Calculated properties

Ga2AlN2As (P3m1) by PET-OMat-S (machine-learned potential) → volume 15.0 Å³ per atom
HfZr2TiO8 (Pmm2) by GW (G0W0 from PBEsol) → calculated Eg 3.95 eV
L12 Pd3La (No. 221) by PET-MAD-S 1.6 (machine-learned potential) (remark: without LO-TO splitting) → highest Γ-point phonon frequency 149 cm-1
monoclinic Ni3CoSiGe3 (No. 6) by MACE-MPA-0 (machine-learned potential) → lowest optical-branch frequency at the BZ center (negative for an imaginary mode) 109.7 cm-1